Crystal  Space group  Case  Theory  Result
K2 O4 Te1  P2_1/c  -  HSE06 hybrid DFT  calculated band-gap energy 4.73 eV
Sr2La2O5  Cmcm  -  DD-r2SCANH with spin-orbit coupling  Eg^dir − Eg (DD-r2SCANH) 0.10 eV
Ga1 Nb6 Pd1  Pm-3  -  r2SCAN meta-GGA  G-modulus 72 GPa; elastic modulus 191 GPa
perovskite LaRhO3(001)  -  -  r2SCAN meta-GGA  surface formation energy 1.54 J/m2
B4 Mn3 W3(001)  Amm2  -  r2SCAN meta-GGA  surface formation energy 3.11 J/m2
MoSi2-type Hf2Cu  -  -  r2SCAN+rVV10  heat of formation -0.15 eV/atom
protoenstatite (MgSiO3)  -  O_i  the study of a defect (r2SCAN, against HSE06's band edges)  defect formation energy (DFE) with EF at the center of the band gap, under defect-favoring growth conditions 1.96 eV; midgap interstitial formation energy E_form relative to the elemental phase 0.86 eV
Ba2 Li2 Zn15  R-3m  -  r2SCAN+rVV10  G-modulus 33 GPa; elastic modulus 83 GPa